dried a-SiO2 with strained, exposed Si sites and 1.4 free OH/nm², reaction SnCl4 → SnCl3* + Cl*, 1.45 nm² cell by ωB97M-V//r2SCAN+rVV10 with a CCSD(T) cluster correction (remark: r2SCAN+rVV10 missed its lab check on barriers; an unconfirmed saddle; one patch of a glass that a learned potential made; the slab has a lower form) → transition-state energy (relative to the separated reactants) -0.14 eV